Computed values

- silicon dangling bond (three carbon neighbors) with added fluorine near the interface between SiO$_2$ and the (11-20) face of 4H-SiC, interface 1, 0.8 Å inside the 4H-SiC: HSE06 (remark: one site in one model; this method missed its lab check) isotropic C-13 hyperfine coupling of the atom with the most spin (charge state +1) 85.9 MHz